Computed values

The removal of one surface atom as Rh(g) on O-covered Rh(100) at a coverage of 7.0 O atoms/nm², starting from the clean surface (lateral cell area of 1.15 nm²) was studied in RPBE//r2SCAN+rVV10 (remark: not checked against measurements; an upper bound; r2SCAN+rVV10's magnetism here may be an artefact), where its energy required for removal at the least strongly held site found, any ligands being taken from the surface equals 5.63 eV. The removal of one surface atom as AlBr3(g) on initially bare α-Al2O3(0001), after adsorbing 10.2 HBr per nm² (1.37 nm² cell) was studied in rev-vdW-DF2//r2SCAN+rVV10 (remark: not checked against measurements; a rebuilt layer, which a real surface needn't reach; an upper bound), where its energy required for removal at the least strongly held site found, any ligands being taken from the surface equals 0.94 eV. The removal of one surface atom as SiCl4(g) on NH2/NH-bearing a-Si3N4 + 3.4 HCl(ads)/nm² in a rearranged geometry (lateral cell area of 1.16 nm²) was studied in rev-vdW-DF2//r2SCAN+rVV10 (remark: not checked against measurements; a rebuilt layer, which a real surface needn't reach; an upper bound; one patch of a glass that a learned potential made), where its energy required for removal at the least strongly held site found, any ligands being taken from the surface equals 4.37 eV. Within HSE06//r2SCAN+rVV10, the removal of one surface atom as SiF4(g) on α-cristobalite SiO2(101) with 4.9 F per nm², after adsorbing 2.5 HF per nm² (1.63 nm² cell) (remark: not checked against measurements; a rebuilt layer, which a real surface needn't reach; an upper bound) is found to have an energy required for removal at the least strongly held site found, any ligands being taken from the surface of 5.32 eV. Within RPBE//r2SCAN+rVV10, the removal of one surface atom as H2O(g) on initially bare amorphous InGaZnO4, after adsorbing 6.9 H per nm² (1.16 nm² cell) (remark: not checked against measurements; a rebuilt layer, which a real surface needn't reach; an upper bound; one patch of a glass that a learned potential made) is found to have an energy required for removal at the least strongly held site found, any ligands being taken from the surface of 0.48 eV. The removal of one surface atom as HfF4(g) on amorphous HfO2 with 6.7 OH per nm², after replacing 3.3 OH per nm² by F (1.20 nm² cell) was studied in r2SCAN+rVV10 (remark: not checked against measurements; a rebuilt layer, which a real surface needn't reach; an upper bound; one patch of a glass that a learned potential made), where its energy required for removal at the least strongly held site found, any ligands being taken from the surface equals 5.34 eV. The removal of one surface atom as Ag(g) on Br-covered Ag(100) at a coverage of 6.0 Br atoms/nm², starting from the clean surface (lateral cell area of 1.33 nm²) was studied in r2SCAN+rVV10 (remark: not checked against measurements; an upper bound), where its energy required for removal at the least strongly held site found, any ligands being taken from the surface equals 3.61 eV. The removal of one surface atom as GeBr(g) on HBr adsorbed on clean Ge(100)-p(2×2) with tilted dimers, 3.1 molecules nm⁻² (lateral cell area of 1.28 nm²) was studied in HSE06//r2SCAN+rVV10 (remark: not checked against measurements; an upper bound), where its energy required for removal at the least strongly held site found, any ligands being taken from the surface equals 4.85 eV. Within r2SCAN+rVV10, the removal of one surface atom as SiF4(g) on 4H-SiC(0001), with one H on each top Si atom, after adsorbing 4.1 HF per nm² (lateral cell area of 0.98 nm²) (remark: not checked against measurements; a rebuilt layer, which a real surface needn't reach; an upper bound; on the hexagonally stacked one of this polytype's two terraces) is found to have an energy required for removal at the least strongly held site found, any ligands being taken from the surface of 2.92 eV. Within r2SCAN+rVV10, the removal of one surface atom as SiBr4(g) on Br/NiSi(010) (coverage 7.1 atoms nm⁻², clean starting surface, Pnma cell with b shortest) (lateral cell area of 1.13 nm²) (remark: not checked against measurements; a rebuilt layer, which a real surface needn't reach; an upper bound; the starting surface has a lower form) is found to have an energy required for removal at the least strongly held site found, any ligands being taken from the surface of 3.26 eV. The removal of one surface atom as Ru(g) on clean RuAl(110) surface after uptake of 1.0 I atoms/nm² (lateral cell area of 1.00 nm²) was studied in rev-vdW-DF2//r2SCAN+rVV10 (remark: not checked against measurements; an upper bound; its electronic state is in doubt; r2SCAN+rVV10's magnetism here may be an artefact), where its energy required for removal at the least strongly held site found, any ligands being taken from the surface equals 7.82 eV. Within rev-vdW-DF2//r2SCAN+rVV10, the removal of one surface atom as SO(g) on monolayer MoS2, after adsorbing 0.7 O per nm² (1.40 nm² cell) (remark: not checked against measurements; an upper bound) is found to have an energy required for removal at the least strongly held site found, any ligands being taken from the surface of 3.61 eV.